## beta-gallia [C2/m], nearest-neighbor H_{i}–Li_{Ga} pair, on Ga bonded to 4 O at 1.84 Å on average, magnetization 1 μB per cell at charge 0 and 0 μB per cell at charge -1
HSE06 hybrid DFT results
remark: the carrier changes its orbital on the way; the host also self-traps holes; such barriers missed their lab check, and real ones can be far lower
non-radiative hole-capture barrier by Marcus theory, starting from charge state -1: 0.00 eV

## 4H-carborundum, nearest-neighbor Cl_{C}–As_{Si} pair, C_h plus Si_h, net spin 0 μB at charge +2, 1 μB at charge +1, metastable at charge +2
HISS results
remark: depends on the cell's size; such barriers missed their lab check, and real ones can be far lower
non-radiative hole-capture barrier by Marcus theory, starting from charge state +1: 1.68 eV

## Si (elemental silicon), nearest-neighbor S_{Si}–S_{Si} pair, net magnetization 1 μB (q = +1), 0 μB (q = 0)
HISS results
remark: depends on the cell's size; such barriers missed their lab check, and real ones can be far lower
Marcus barrier for electron capture in charge state +1: 0.15 eV

## C [Fd-3m], O on C's site, net spin 1 μB at charge +1 and 0 μB at charge 0
DD-r2SCAN results
remark: the spin is unsure; may be a broken-symmetry spin state; the carrier changes its orbital on the way; such barriers missed their lab check, and real ones can be far lower
Marcus barrier for electron capture in charge state +1: 1.67 eV